Calculated properties

formula & case & theory & remark & ²H quadrupole coupling constant C_Q [MHz] & asymmetry parameter η of the electric field gradient tensor \\
\hline
amorphous form of InGaZnO$_{4}$ & H atom (neighbours Ga at 1.62 Å (which has 2 O), Zn at 1.75 Å (4 O); nearest O at 2.21 and 2.47 Å) at an O vacancy holding one H (charge -1; as H on metal; the missing O was bonded to 1 In, 1 Ga and 1 Zn; nearest metals In at 1.5 Å, Ga at 1.6 Å, Ga at 2.6 Å, Ga at 3.5 Å and Ga at 3.6 Å) & HSE06 on r2SCAN geometries & such values missed their lab check, which had only other elements; a learned potential made the glass; the structure isn't a minimum in HSE06; metals trap two of the electrons, and in HSE06 such forms are almost never as stable as charge +1 & 0.080 & 0.35 \\